Computed values

According to r²SCAN, a neutral Fe-on-Ni antisite (next to 4 Fe, 4 Ni and 4 Pt) in Fe3Pt2Ni3 (Pmmm) (32-atom cell, from the pure elements) has a formation energy of -0.01 eV.
According to r²SCAN, rhombohedral Sc₃Pd₂ (R3̄, No. 148) has a lattice parameter along the a axis of 8.231 Å and a lattice parameter c of 15.35 Å.
According to r²SCAN, monoclinic Al₄BN₄P (Cm, No. 8) has a ΔEf of -1.02 eV per atom.
According to AM05, S-site Se (site 1 of 2) in rhombohedral GaAlS₃ (R32, No. 155) (1/24 substitution) (remark: doubtful: it includes the strain energy of another functional's geometry) has a ΔE_sub of 0.35 eV.
At the r²SCAN level, a neutral vacancy on the Sc sublattice (site 2 of 2) in monoclinic Sc₃PdAg₃O₈ (C2/m, No. 12) (30-atom cell, chemical potentials of the pure elements) shows a formation energy of 12.78 eV.
At the SevenNet-0 (machine-learned potential) level, a neutral O interstitial defect in cubic rubidium hexafluorotitanate (Fm3̄m, No. 225) (36-atom cell, chemical potentials of the pure elements) shows a formation energy of 2.26 eV.
At the HSE level, the (110) surface of MgPdAuZn (F-43m) (8.8 Å film) shows a D(E) averaged from about 0.2 eV below to about 0.2 eV above EF of 0.300 states/eV per atom.
According to HSE, orthorhombic Zr₃AlN (Cmcm, No. 63) has a theoretical band gap of 0.00 eV.
According to GGA-PBEsol, the (10-11) surface of Sr2Ca2Zn3 (R-3m) (8.9 Å film) has a D(E) averaged from about 0.2 eV below to about 0.2 eV above EF of 0.750 states/eV per atom.
According to vdW-DF2, Si-site Mo in monoclinic BaSiP₂O₈ (C2/m, No. 12) (1/4 substitution) has a net μ_spin per cell of 2 μB and a maximum local spin moment of 1.522 μB.
At the r²SCAN level, Pt3Au12Ag (P4/mmm) shows a D(E) averaged from about 0.4 eV below to about 0.4 eV above EF of 0.326 states/eV per atom.
At the SevenNet-l3i5 (machine-learned potential) level, a neutral vacancy on the In sublattice in trigonal YSc₃In₂N₆ (P3̄m1, No. 164) (36-atom cell, chemical potentials of the pure elements) shows a formation energy of 3.16 eV.
At the r²SCAN level, cubic Pt₄In₇Fe (Fd3̄m, No. 227) (well-separated dopants) shows a D(E) averaged from about 0.4 eV below to about 0.4 eV above EF of 0.420 states/eV per atom, a net μ_spin per cell of 6.288 μB and a maximum local spin moment of 3.402 μB.
At the BEEF-vdW level, C substituting for Se (site 1 of 4) in TaSe2 (P-6m2) (1 in 32) (remark: doubtful: the cells may differ in a second way, such as a distortion that only some of them made, so their differences needn't come from the stated change) shows a D(E) averaged from about 0.4 eV below to about 0.4 eV above EF of 0.581 states/eV per atom.
At the r2SCAN+SOC level, a neutral vacancy on the B sublattice in monoclinic Ba₂CaPt₇B₂ (C2/m, No. 12) (36-atom cell, chemical potentials of the pure elements) (remark: doubtful: it includes the strain energy of another functional's geometry) shows a formation energy of 1.29 eV.
At the SOGGA level, the (100) facet of tetragonal ErCu₂Si₂ (I4/mmm, No. 139) (3.9-Å-thick slab) (remark: doubtful: it includes the strain energy of another functional's geometry) shows a surface energy per unit area of 1.70 J m-2.